* In₄SiO₈ (No. 12): DFT (PBEsol) me* 0.23 m0
* Ca₆SO₂Cl₆ (No. 162): r²SCAN+D3(BJ) me* 0.83 m0
* CsRbNaAs (No. 186), at 1 GPa: r²SCAN+D3(BJ)-ATM me* 0.18 m0
* NaLiZnO₂ (No. 156), -3.6% uniaxial strain along [0001], other dimensions held: hybrid DFT (HSE06) me* 0.33 m0
* orthorhombic CdP₂, +1% biaxial strain in the (100) plane: DFT (r2SCAN) me* 0.52 m0
* tetragonal SrZrO3 (I4/mcm), at 6 GPa: TASK me* 0.69 m0
* LiCa₂AgCl₆ (No. 146): rSCAN me* 0.52 m0
* Rb₂MoOCl₅ (No. 107): DFT (r2SCAN) (remark: doubtful) me* 2.04 m0
* C7H16F3NO3S (P-1), at 2 GPa: rVV10 me* 1.21 m0
* LaMnSbO₆ (No. 149), at 6 GPa: DFT (r2SCAN) me* 1.34 m0
* NaLiV₂Se₃S (No. 12), -1.5% biaxial strain in the (001) plane: hybrid DFT (HSE06) me* 0.58 m0
* Cs₂K₂HgSb₂ (No. 166): DFT (LDA) me* 0.27 m0
* CaGa₄O₇ (No. 15): GLLB-SC me* 0.42 m0
* C7H4Br2Se (P21/m): r²SCAN+D3(BJ) (remark: doubtful) me* 1.37 m0
* C4H8N10O8 (P-1), -1.5% biaxial strain in the (001) plane: DFT (r2SCAN) (remark: doubtful) me* 4.10 m0
* CsFeF₆ (No. 148): vdW-DF-cx (remark: doubtful) me* 5.14 m0